Computed values

crystal	system	method	remark	result
bare Cu(100) slab	Si atom (in Cl5Si2; bonded to 3 Cl and Si) of reacted Si2Cl6 (split into Cl5Si2 (on Cu) and Cl (on Cu)), coverage 0.99 × 10¹⁴ cm⁻²	RPBE ΔSCF on r²SCAN+rVV10 geometries	not checked against measurements; other products may be lower	EB(Si 2p3/2) + Φ(adsorbate-free surface) − EB(Si 2p3/2, Si bonded to 3 Cl and Si in Si2Cl6 gas) -2.48 eV
clean cubic TaN(100) in a distorted geometry	Si atom (in SiH; bonded to H, and to N and 2 Ta of the surface) of reacted SiH3 (split into SiH (on N and Ta) and 2 × H (on Ta)), coverage 0.65 × 10¹⁴ cm⁻²	RPBE ΔSCF on r²SCAN+rVV10 geometries	not checked against measurements; the thin slab distorts; the surface is metastable, as it has a lower form; the slab is probably too thin, so it may be 0.4 eV off; other products may be lower	shift in Si 2p3/2 core ionisation energy (binding energy plus adsorbate-free surface work function) relative to silicon attached to 4 H in SiH4 gas -4.25 eV
Si0.5Ge0.5(100) with every Si–Ge dimer saturated by OH (on Si) and H (on Ge), adjacent dimers in a row oppositely oriented	Si atom (in H2ISi; bonded to 2 H and I, and to Ge of the surface) of reacted SiH2I2 (split into H2ISi (on Ge) and I (on Si)), coverage 0.82 × 10¹⁴ cm⁻²	r²SCAN ΔSCF on r²SCAN+rVV10 geometries	not checked against measurements; one random arrangement of the alloy; other products may be lower	chemical shift of the silicon 2p3/2 binding energy relative to Si with 2 H and 2 I neighbours in SiH2I2 vapour -2.81 eV; Si 2p3/2 initial-state CLS (vs. Si bonded to 2 H and 2 I in gas-phase SiH2I2) -0.91 eV; final-state component of the Si 2p3/2 CLS vs Si bonded to 2 H and 2 I in SiH2I2(g) -1.90 eV
bare β-Si3N4(10-10)	Si atom (bonded to 4 Cl) of intact adsorbed SiCl4, coverage 0.76 per nm²	PBEsol ΔSCF on r²SCAN+rVV10 geometries	not checked against measurements; at best metastable, as a reacted form is lower; less sure, as electrons probably drifted into a level that the hole pulls down	XPS chemical shift of Si 2p3/2 vs. Si bonded to 4 Cl in SiCl4(g) -0.11 eV
HfO2 (amorphous, 6.7 surface OH per nm²)	Si atom (bonded to 2 Cl, and to O of the surface) of intact adsorbed SiCl2, coverage 0.84 × 10¹⁴ cm⁻²	PBEsol ΔSCF on r²SCAN+rVV10 geometries	not checked against measurements; one small patch, and a learned potential made the glass; a bond of the surface opens	XPS chemical shift of Si 2p3/2 vs. Si bonded to 2 Cl in SiCl2(g) -3.93 eV
gaseous disilazane	Si atom (bonded to 3 H and N; one of 2 alike), isolated, in vacuum	CCSD(T) with a fixed core hole on r²SCAN+rVV10 geometries	-	XPS chemical shift of Si 2p3/2 vs. Si bonded to 4 H in SiH4(g) -0.03 eV
bare 4H-SiC(11-20)	Si atom (in SiH3; bonded to 3 H, and to C of the surface) of reacted SiH4 (split into SiH3 (on C) and H (on Si)), coverage 0.93 per nm²	HSE06 ΔSCF on r²SCAN+rVV10 geometries	not checked against measurements; other products may be lower	XPS chemical shift of Si 2p3/2 vs. Si bonded to 4 H in SiH4(g) -0.51 eV